Calculated properties

HISS run on O vacancy with added 2 F near the interface of amorphous SiO2 on amorphous InGaZnO4 (model 2), a-InGaZnO4 side of interface 1, d = 0.5 Å (remark: one site in one model; includes a wider rearrangement of the stack; a lower structure may be missing; not checked against measurements) finished: energy released on binding 2 free F atoms, for EF = E_VBM of amorphous InGaZnO4 = 3.98 eV, E_bind(2 F) referenced to free atoms, positive for binding, at EF = midgap of a-InGaZnO4 = 7.53 eV
HSE06 hybrid DFT run on defect complex V_O + 2 F near the heterointerface of an amorphous Al2O3 film on amorphous InGaZnO4, a-InGaZnO4 side of interface 1, d = 2.4 Å (remark: one site in one model; a nearby site is lower; a lower state of another sort isn't counted; a lower structure may be missing; not checked against measurements) finished: energy released on binding 2 free F atoms, for EF = E_VBM of amorphous InGaZnO4 = 4.63 eV, E_bind(2 F) referenced to free atoms, positive for binding, at EF = midgap of a-InGaZnO4 = 7.25 eV, total binding energy with respect to 2 isolated F atoms (positive = stable), Fermi level at the a-InGaZnO4 conduction band edge = 9.88 eV
HISS run on an O vacancy with added 2 F near the interface of amorphous Al2O3 on amorphous InGaZn4O7, 1.9 Å into the amorphous Al2O3 from interface 1 (remark: one site in one model; not checked against measurements) finished: E_bind(2 F) referenced to free atoms, positive for binding, q = 0 for both initial and final states = 12.53 eV